Simulation summary

Within WC, trigonal Cs$_{4}$PtPdC$_{4}$ (P-3m1) (remark: doubtful: it includes the strain energy of another functional's geometry) is found to have a formation energy per atom of -0.06 eV atom⁻¹.
Within HSE, triclinic ScGaGeSiO$_{7}$ (P1) (-1% equibiaxial strain in (001)) is found to have a calculated E$_{g}$^dir of 5.897 eV.